When Ga on Ge's site next to a vacancy of Ge in diamond-cubic Ge (space group Fd-3m) (at the measured lattice, charge -2, spin 1/2, about Cs symmetry, nucleus: Ge with 4 Ge at 2.45 to 2.48 Å, 4.29 Å from the atom with the most spin, mean of 2 alike) is calculated with HSE06 (remark: probably depends on the cell's size; sensitive to the k-mesh; the isotropic part lacks core polarization), the smallest-magnitude principal value of the ⁷³Ge hyperfine tensor is -3.10 MHz, the ⁷³Ge principal hyperfine coupling constant of intermediate magnitude is -3.20 MHz and the principal component of A(⁷³Ge) with the largest absolute value is -6.92 MHz.